{"compound": "NaMn4O8", "space_group": "C2/m", "method": "r2SCAN+U", "E_f [eV per atom]": -1.90}
{"compound": "FeHf(BO3)2", "space_group": "P-1", "method": "r2SCAN+U", "remark": "the magnetic order is undecided", "net magnetic moment μ [μB/atom]": 0.00}
{"compound": "Os2ZrSi", "space_group": "Fm-3m", "method": "r2SCAN+rVV10", "shear elastic modulus [GPa]": 113, "elastic modulus (E) [GPa]": 297}
{"compound": "ZnAl2TiN4", "space_group": "P3m1", "method": "r2SCAN", "mass density [g/cm^3]": 4.41, "cohesion energy [eV per atom]": 5.38}
{"compound": "U2RuC2", "space_group": "I4/mmm", "method": "r2SCAN", "E_f [eV per atom]": -0.33}
{"compound": "LiOsMoO6", "space_group": "P4_2nm", "method": "r2SCAN", "E_f [eV per atom]": -1.74}
{"compound": "Ca2Sc2S5", "space_group": "C2/m", "method": "PBE", "mean atomic volume [Å^3/atom]": 22.9}
{"compound": "K2MnBr6", "space_group": "I4/m", "method": "r2SCAN+rVV10", "E_f [eV per atom]": -1.35}
{"compound": "SrGeBr4", "space_group": "P2/m", "method": "r2SCAN+rVV10", "mean atomic volume [Å^3/atom]": 32.8}
{"compound": "ThRhIn", "space_group": "Pnma", "method": "r2SCAN", "net magnetic moment μ [μB/atom]": 0.00}
{"compound": "NaMgBi", "space_group": "P-62m", "method": "r2SCAN", "mass density [g/cm^3]": 5.14, "formation energy with respect to competing phases [meV per atom]": 79, "cohesion energy [eV per atom]": 2.15, "electronic DOS g(E_F) [per eV per atom]": 0.04}
{"compound": "Li4BeN2", "space_group": "R-3m", "method": "PBE", "E_f [eV per atom]": -0.60}
{"compound": "Na4Ni3MnO8", "space_group": "R-3m", "method": "r2SCAN", "E_f [eV per atom]": -1.60}
{"compound": "HgCdCoWO6", "space_group": "P1", "method": "r2SCAN+U", "largest atomic magnetic moment [μ_B]": 2.91, "saturation magnetisation μ_0M_s [T]": 0.00, "magnetic energy difference ΔE = E_other − E_FM (lowest-energy other order) [meV per magnetic atom]": -56}
{"compound": "SrPb3F8", "space_group": "I4/mmm", "method": "PBE0", "net magnetic moment μ [μB/atom]": 0.00}
{"compound": "Ti3FeBe3Si2", "space_group": "P-62m", "method": "PBE", "shear elastic modulus [GPa]": 100, "elastic modulus (E) [GPa]": 243}